Formula; Space group; System; Functional; Remark; Result
tetragonal CeCoGe3; I4mm, no. 107; -; r2SCAN-L; -; N(E) within ~0.2 eV of E_F 1.279 states/eV per atom
orthorhombic V3Cu; Cmmm, no. 65; -; PBEsol; -; "N(E) within ~0.2 eV of E_F 0.910 states/eV per atom; mean magnitude of the group velocity on the Fermi surface 3.273 10⁵ m/s; arithmetic mean of the Voigt and Reuss shear moduli 58.14 GPa; modulus of elasticity (Hill average) 158.2 GPa; Poisson's ratio (Voigt–Reuss–Hill average) 0.360; longitudinal wave velocity of the polycrystalline aggregate 6.090 km s⁻¹"
Ni2Ga2Al; P-3m1; -0.5% biaxial strain in the (0001) plane; SOGGA; -; "N(E) within ~0.2 eV of E_F 0.266 states/eV per atom; strain energy per atom 0.803 meV/atom; average of the two in-plane principal stresses (tension taken as positive) -1.674 GPa"
tetragonal InGeGaTe3; I4mm, no. 107; -; LDA (VWN); doubtful: the average over energy may be far from the value at the Fermi level itself, and can even change the other way; N(E) within ~0.2 eV of E_F 0.365 states/eV per atom
NbIr3; Pm-3m; +1.5% biaxial strain in the (001) plane; AM05; -; "N(E) within ~0.2 eV of E_F 0.418 states/eV per atom; mean magnitude of the group velocity on the Fermi surface 5.858 10⁵ m/s; strain energy per atom 12.00 meV/atom; average of the two in-plane principal stresses (tension taken as positive) 8.677 GPa"
monoclinic VNi5; C2/m, no. 12; +0.5% uniaxial strain along [001]; r2SCAN; -; N(E) within ~0.2 eV of E_F 0.996 states/eV per atom
orthorhombic Mg3Zr; Cmmm, no. 65; -; r2SCAN; -; "N(E) within ~0.2 eV of E_F 0.686 states/eV per atom; mean magnitude of the group velocity on the Fermi surface 4.476 10⁵ m/s; unscreened plasma energy averaged over polarisation directions 4.723 eV; directionally averaged resistivity–mean free path product 12.41 10⁻¹⁶ Ω m²"
orthorhombic La2Pt2Hg; Immm, no. 71; on the lattice of La2Pt2Zn; HSE06; -; N(E) within ~0.2 eV of E_F 0.459 states/eV per atom